According to r2SCAN meta-GGA, Pd8Cu2Bi (C2/m) has an electrons per atom (filled shells, Bi 6p) of 2.9 and a band centre from the Fermi level (filled shells, Bi 6p) of -4.57 eV.

According to r2SCAN meta-GGA, In1 Nb2 Ni2 (P4/mbm) has a mean interband ε2 from 800 to 2500 nm of 41.